Simulation summary

Task: estimate the the RPA on the spins' coupling (on r2SCAN+U's orbitals) result for Tl2MoF5 (Pnma, orthorhombic).
Answer: FM stabilisation energy in the random-phase approximation (RPA) -26 meV per magnetic atom and RPA superexchange coupling across one anion -12.9 meV

Task: estimate the r2SCAN+rVV10 result for a (110)-oriented surface of lithium zinc phosphide (F-43m, cubic).
Answer: surface energy γ 0.81 J/m2

Task: estimate the r2SCAN, initial state alone result for DyMgIn (P-62m, hexagonal) (element: In).
Answer: mean initial-state In 3d5/2 core-level binding energy 443.47 eV and initial-state ΔEB of In 3d5/2 (max − min over sites) 0.39 eV

Task: estimate the r2SCAN result for MnRu3Si8 (C2/m, monoclinic).
Answer: rigidity modulus 121 GPa and modulus of elasticity in tension 300 GPa

Q: What does r2SCAN give for Tc2FeGa3 (P4/mmm, tetragonal)?
A: The rigidity modulus is 74 GPa and the modulus of elasticity in tension is 193 GPa.

Q: What does r2SCAN+D4 give for IrVI6 (P-31m, trigonal) (remark: the magnetic order is undecided)?
A: The maximum magnetic moment on an individual atom is 1.93 μB, the saturation magnetization is 0.00 T and the energetic preference for ferromagnetism over the lowest-lying alternative ordering is -1 meV per magnetic atom.

Task: estimate the r2SCAN result for the (001) surface of Ta2V2C3 (C2/m).
Answer: work function φ 3.77 eV

Task: estimate the DFT (HSE06) result for MgV5O10 (P1, triclinic).
Answer: energy gap Eg of the HSE06 starting point for one-shot GW 1.73 eV

Q: What does r2SCAN+rVV10 give for Pd2AgBi (Fm-3m)?
A: The B0 is 129 GPa.

Task: estimate the AFQMC on cohesion (with the RPA's size correction) result for trimagnesium dinitride (P-3m1, trigonal).
Answer: AFQMC cohesive energy 3.67 eV/atom and relative correlation contribution to the cohesive energy 45.8 %
In the lab, Mg3N2 (Ia-3) shows a cohesive energy of 439.58 kcal/mol (0 K).

Q: What does G0W0@r2SCAN (with r2SCAN's spin-orbit coupling added) give for Sr3Hf2O7 (Ccce)?
A: The theoretical G0W0+SOC direct band gap is 6.20 eV and the lowest direct bandgap relative to the fundamental bandgap (one-shot GW with spin-orbit interaction) is 0.01 eV.

Task: estimate the r2SCANh result for Mg3NiO4 (Pm-3m, cubic).
Answer: magnetic moment per atom 0.00 μB per atom

Task: estimate the PBEsol result for the (221) surface of A15 Nb3Ga (Pm-3n).
Answer: work function φ 3.97 eV

Task: estimate the r2SCAN+rVV10 result for tellurium disulfide (R-3m, rhombohedral).
Answer: formation energy from the elements 0.09 eV/atom

Task: estimate the r2SCAN+DMFT at 600 K with a fixed double counting result for hexagonal Laves phase ScFe2 (P63/mmc, hexagonal).
Answer: smaller of the magnetic-ion shares of the valence and conduction band edge states in DMFT, taken as 0 when no gap exists or a wide band sets it 0.00 %

Task: estimate the r2SCAN result for Sc6SbSe4 (Cmcm, orthorhombic).
Answer: formation energy from the elements -1.53 eV/atom

Task: estimate the r2SCAN result for a (331)-oriented surface of ordered W0.25Mo0.75 (Fm-3m, cubic).
Answer: surface energy γ 3.35 J/m2

Task: estimate the r2SCAN result for LaCu3Ni4O12 (Im-3, cubic).
Answer: rigidity modulus 98 GPa and modulus of elasticity in tension 256 GPa

Q: What does r2SCAN give for the (031) surface of Ni3B (Pnma) (no spin)?
A: The work function φ is 5.12 eV.

Task: estimate the r2SCAN+DMFT at 600 K with J = 0 eV and a fixed double counting result for Ti6PtAu (Pm-3, cubic) (j: 0.0, double counting: fixed, bands: r2scan, kelvin: 600).
Answer: smaller of the magnetic-ion shares of the valence and conduction band edge states in DMFT, taken as 0 when no gap exists or a wide band sets it 0.00 %

Task: estimate the r2SCAN result for Ca3BiO6 (R-3).
Answer: B0 97 GPa

Q: What does r2SCAN give for strontium dihydroxide (Pnma, orthorhombic)?
A: The magnetic moment per atom is 0.00 μB per atom.

Task: estimate the r2SCAN+rVV10 result for BiInS3 (P21/m, monoclinic).
Answer: magnetic moment per atom 0.00 μB per atom

Q: What does r2SCAN+DMFT at 600 K with a fixed double counting give for FePt5 (Cmmm) (double counting: fixed, bands: r2scan, kelvin: 600)?
A: The smaller of the magnetic-ion shares of the valence and conduction band edge states in DMFT, taken as 0 when no gap exists or a wide band sets it is 0.00 %.

Task: estimate the r2SCAN result for CsCrV2O7 (P2/c, monoclinic) (remark: the magnetic order is undecided).
Answer: maximum magnetic moment on an individual atom 2.32 μB, saturation magnetization 0.24 T and energetic preference for ferromagnetism over the lowest-lying alternative ordering 0.0 meV per magnetic atom

Task: estimate the r2SCAN+U result for Li2MnO2 (P-3m1).
Answer: formation energy from the elements -2.00 eV/atom

Q: What does r2SCAN give for CoSn4 (Ccce)?
A: The ρ_calc is 7.92 g cm⁻³, the decomposition energy ΔEd (compound minus competing phases) is 87 meV atom⁻¹, the cohesion energy is 3.47 eV/atom and the density of states at the Fermi level is 0.38 per eV per atom.

Q: What does r2SCAN give for rhombohedral Th2Fe7 (R-3m)?
A: The rigidity modulus is 53 GPa and the modulus of elasticity in tension is 138 GPa.

Task: estimate the r2SCAN result for Mg6Ge2Si (Immm).
Answer: rigidity modulus 50 GPa and modulus of elasticity in tension 116 GPa

Q: What does HSE06 give for Cs2Ba2O3 (P21/c, monoclinic)?
A: The theoretical minimum vertical gap between the valence and conduction bands is 3.05 eV.

Task: estimate the r2SCAN result for a (0001)-oriented surface of LaRh3PtB (P6/mmm, hexagonal).
Answer: surface energy γ 1.73 J/m2

Q: What does r2SCAN+rVV10 give for a (10-14)-oriented surface of Mg2BiN (R-3m, rhombohedral)?
A: The surface energy γ is 0.85 J/m2.